Calculated properties

When the water-solvated [Zn(C₅H₇O₂)(OH)(H₂O)₃] complex (octahedral, singlet, ligand bound by 2 carbonyl O; ligand, in any protonation state: acetylacetonate) is calculated with ωB97M-V/SMD//B3LYP-D4 with no outer waters, the lowest Wiberg bond order from Zn to the ligand's carbonyl O is 0.12, the highest Wiberg bond order from Zn to the ligand's carbonyl O is 0.14, the Wiberg bond order from Zn to hydroxide is 0.22 and the Wiberg bond order from Zn to water is 0.07.